Simulation summary

a-In-Ga-O (cation ratio In:Ga = 2:1), In atom (bonded to 5 O at 2.06 to 2.19 Å), defect-free, quenched sample 4 / r2SCAN (remark: such values missed their lab check, which had only other elements; a learned potential made the glass) / ¹¹⁵In C_Q: -156 MHz / electric field gradient asymmetry parameter: 0.36
amorphous In-Zn oxide (In:Zn = 5:1), In atom (bonded to 5 O; 3.31 Å from the defect) at interstitial H (charge -1; as H on metal; nearest metals Zn at 1.7 Å, In at 2.0 Å, Zn at 2.5 Å, Zn at 3.2 Å and In at 3.3 Å) / HSE06 on r²SCAN geometries (remark: such values missed their lab check, which had only other elements; a learned potential made the glass; usually not the lowest form at this charge) / ¹¹⁵In C_Q: 116 MHz